Calculated properties

Within PBE, the (0001) surface of Y2O3 (space group R-3c) (7.6 Å film) is found to have a mean nearest-neighbour distance of 2.164 angstrom, a film thickness t from the outermost nuclear positions of 5.911 angstrom and a minimum atomic pair distance r_min of 2.072 angstrom.

Within PBEsol, the (110) surface of Co (space group Fm-3m) (4.9 Å film) is found to have a mean nearest-neighbour distance of 2.362 angstrom, a film thickness t from the outermost nuclear positions of 3.413 angstrom and a minimum atomic pair distance r_min of 2.362 angstrom.

The (11-20) surface of 15R-ZnS (space group R3m) (3.8 Å film) was studied in PBEsol, where its mean nearest-neighbour distance equals 2.237 angstrom, its film thickness t from the outermost nuclear positions equals 2.236 angstrom and its minimum atomic pair distance r_min equals 2.236 angstrom.

An ultrathin sheet of Sn3V2O8 (space group C2) (3-layer slab) was studied in rev-vdW-DF2, where its mean nearest-neighbour distance equals 1.836 angstrom, its vertical height h between the lowest and highest atoms equals 18.30 angstrom and its average layer-to-layer distance equals 6.717 angstrom.

a (001)-oriented rocksalt zirconium nitride surface (space group Fm-3m) (6.9 Å thick film) was studied in PBE, where its mean nearest-neighbour distance equals 2.234 angstrom, its film thickness t from the outermost nuclear positions equals 4.746 angstrom and its minimum atomic pair distance r_min equals 2.162 angstrom.

Within r2SCAN+D3(BJ), an ultrathin sheet of WMoTe4 (space group Cm) (1 monolayer) is found to have a mean nearest-neighbour distance of 2.720 angstrom, a vertical height h between the lowest and highest atoms of 3.595 angstrom, a cell length a of 3.541 angstrom and a length of lattice vector b of 6.134 angstrom.

Within PBE, the (11-20) facet of gray antimony (Sb) (4.4 Å thick film) is found to have a mean nearest-neighbour distance of 2.893 angstrom, a film thickness t from the outermost nuclear positions of 1.801 angstrom and a minimum atomic pair distance r_min of 2.893 angstrom.

Within PBE, the (110) surface of Pb2TeS (space group P4/mmm) (6.3 Å film) is found to have a mean nearest-neighbour distance of 2.867 angstrom, a film thickness t from the outermost nuclear positions of 3.635 angstrom and a minimum atomic pair distance r_min of 2.666 angstrom.

Within LDA, a (11-20)-oriented HfTiC2 surface (space group R-3m) (7.8 Å thick film) is found to have a mean nearest-neighbour distance of 2.123 angstrom, a film thickness t from the outermost nuclear positions of 6.200 angstrom and a minimum atomic pair distance r_min of 2.025 angstrom.

Within r2SCAN+D3(BJ), an ultrathin sheet of Mo4Se5S3 (space group Cm) (2-layer slab) is found to have a mean nearest-neighbour distance of 2.452 angstrom, a vertical height h between the lowest and highest atoms of 9.852 angstrom and an average layer-to-layer distance of 6.442 angstrom.

a (10-10)-oriented KMgSb surface (space group P6_3mc) (4.2 Å thick film) was studied in PBEsol, where its mean nearest-neighbour distance equals 2.861 angstrom, its film thickness t from the outermost nuclear positions equals 5.347 angstrom and its minimum atomic pair distance r_min equals 2.626 angstrom.

The (010) surface of SnGeS2 (space group Cm) (3.9 Å film) was studied in LDA, where its mean nearest-neighbour distance equals 2.469 angstrom, its film thickness t from the outermost nuclear positions equals 2.197 angstrom and its minimum atomic pair distance r_min equals 2.416 angstrom.

a (010)-oriented Ge2SiN4 surface (space group P2_1/m) (6.0 Å thick film) was studied in PBEsol, where its mean nearest-neighbour distance equals 1.726 angstrom, its film thickness t from the outermost nuclear positions equals 5.090 angstrom and its minimum atomic pair distance r_min equals 1.627 angstrom.

Within r²SCAN, a (10-11)-oriented Hf2N2Se surface (space group P-3m1) (11.2 Å thick film) is found to have a mean nearest-neighbour distance of 2.205 angstrom, a film thickness t from the outermost nuclear positions of 9.969 angstrom and a minimum atomic pair distance r_min of 1.959 angstrom.

Within PBE, a (0001)-oriented Mg3Au surface (space group P6_3/mmc) (12.8 Å thick film) is found to have a mean nearest-neighbour distance of 2.771 angstrom, a film thickness t from the outermost nuclear positions of 11.29 angstrom and a minimum atomic pair distance r_min of 2.717 angstrom.

a (0001)-oriented WPb2 surface (space group P6_222) (10.1 Å thick film) was studied in PBE, where its mean nearest-neighbour distance equals 2.892 angstrom, its film thickness t from the outermost nuclear positions equals 8.245 angstrom and its minimum atomic pair distance r_min equals 2.721 angstrom.

Within PBE, the (100) surface of Ba2PdO3 (space group Immm) (5.8 Å film) is found to have a mean nearest-neighbour distance of 2.187 angstrom, a film thickness t from the outermost nuclear positions of 3.977 angstrom and a minimum atomic pair distance r_min of 2.067 angstrom.

a (100)-oriented YSc2InN4 surface (space group I-4m2) (4.7 Å thick film) was studied in PBE, where its mean nearest-neighbour distance equals 2.184 angstrom, its film thickness t from the outermost nuclear positions equals 2.704 angstrom and its minimum atomic pair distance r_min equals 2.101 angstrom.

Within PBE, the (11-20) surface of CdCaAsCl (space group P-6m2) (9.3 Å film) is found to have a mean nearest-neighbour distance of 2.648 angstrom, a film thickness t from the outermost nuclear positions of 7.662 angstrom and a minimum atomic pair distance r_min of 2.582 angstrom.

A (110)-oriented slab of GaSb (gallium antimonide) (~9 Å thick, outermost Sb replaced by Bi) was studied in PBEsol, where its mean nearest-neighbour distance equals 2.653 angstrom, its vertical height h between the lowest and highest atoms equals 7.316 angstrom and its distance from a substituted site to the nearest host atom in the film equals 2.695 angstrom.

Within PBEsol, a (111)-oriented slab of ThTl3 (~11 Å thick, outermost Th replaced by La) is found to have a mean nearest-neighbour distance of 3.307 angstrom, a vertical height h between the lowest and highest atoms of 8.391 angstrom and a distance from a substituted site to the nearest host atom in the film of 3.306 angstrom.

The (110) facet of AlTaO4 (aluminum tantalate) (space group C2/m) (7.2 Å thick film) was studied in PBE, where its mean nearest-neighbour distance equals 1.802 angstrom, its film thickness t from the outermost nuclear positions equals 6.429 angstrom and its minimum atomic pair distance r_min equals 1.735 angstrom.

Within PBE, a (100)-oriented CeAsS surface (space group P4/nmm) (3.9 Å thick film) is found to have a mean nearest-neighbour distance of 2.654 angstrom, a film thickness t from the outermost nuclear positions of 3.112 angstrom and a minimum atomic pair distance r_min of 2.534 angstrom.

a (100)-oriented LaRhGe3 surface (space group I4mm) (4.4 Å thick film) was studied in r²SCAN, where its mean nearest-neighbour distance equals 2.610 angstrom, its film thickness t from the outermost nuclear positions equals 2.615 angstrom and its minimum atomic pair distance r_min equals 2.447 angstrom.

The (11-20) surface of BiSb (space group R3m) (8.9 Å film) was studied in PBEsol, where its mean nearest-neighbour distance equals 2.979 angstrom, its film thickness t from the outermost nuclear positions equals 7.061 angstrom and its minimum atomic pair distance r_min equals 2.974 angstrom.

Within PBEsol, a (110)-oriented ScInN2 surface (space group P4/mmm) (4.6 Å thick film) is found to have a mean nearest-neighbour distance of 2.182 angstrom, a film thickness t from the outermost nuclear positions of 2.379 angstrom and a minimum atomic pair distance r_min of 2.089 angstrom.

The (010) surface of HfTiO4 (space group P21/m) (3.6 Å film) was studied in PBE, where its mean nearest-neighbour distance equals 1.875 angstrom, its film thickness t from the outermost nuclear positions equals 2.578 angstrom and its minimum atomic pair distance r_min equals 1.807 angstrom.

Within rev-vdW-DF2, an ultrathin sheet of CdI2-type nickel dioxide (2-layer slab) is found to have a mean nearest-neighbour distance of 1.876 angstrom, a vertical height h between the lowest and highest atoms of 6.245 angstrom and an average layer-to-layer distance of 4.355 angstrom.

Within PBEsol, a (11-20)-oriented AgCuGa2O4 surface (space group P-6m2) (4.5 Å thick film) is found to have a mean nearest-neighbour distance of 1.870 angstrom, a film thickness t from the outermost nuclear positions of 3.078 angstrom and a minimum atomic pair distance r_min of 1.805 angstrom.

a (100)-oriented In4AlP2As3 surface (space group I-4m2) (8.4 Å thick film) was studied in PBEsol, where its mean nearest-neighbour distance equals 2.515 angstrom, its film thickness t from the outermost nuclear positions equals 6.913 angstrom and its minimum atomic pair distance r_min equals 2.433 angstrom.

Within PBEsol, a (11-20)-oriented In2GaAlSb4 surface (space group P3m1) (11.2 Å thick film) is found to have a mean nearest-neighbour distance of 2.701 angstrom, a film thickness t from the outermost nuclear positions of 9.759 angstrom and a minimum atomic pair distance r_min of 2.612 angstrom.

The (110) surface of rock-salt CsF (space group Fm-3m) (12.8 Å film) was studied in PBEsol, where its mean nearest-neighbour distance equals 2.846 angstrom, its film thickness t from the outermost nuclear positions equals 10.52 angstrom and its minimum atomic pair distance r_min equals 2.815 angstrom.